DFT results

We ran HSE06@PBE on defect chalcopyrite CdGa2Te4 (I-4) (-0.75% uniaxial strain along [001]) and found that its theoretical E_gap is 1.68 eV.